First-principles data

Ti₆Ni₇ (No. 166) was studied in DFT-r2SCAN, where its magnetic moment equals 0.00 μB per atom.